DFT results

Calculations on orthorhombic In₃Al₂As₂P₃ (Imm2) with PET-OMAD-S+D3(BJ) (machine-learned potential) yield a volume of 24 Å³ per atom.
With r2SCAN, we obtain for rhombohedral CdPb₃Se₃Te (R3m) (remark: without LO-TO splitting) a highest zone-center phonon of 175 cm⁻¹.
Calculations on Cd2MnI2Cl4 (C2/m) with optB86b-vdW (remark: doubtful: it includes the strain energy of another functional's geometry) yield an energy of mixing from Cd2MnI6 and Cd2MnCl6 in the P-31m structure of 9.368 meV/atom.
Calculations on CdInSbS (R3m) with vdW-DF2 (remark: without LO-TO splitting) yield a highest zone-center phonon of 229 cm⁻¹.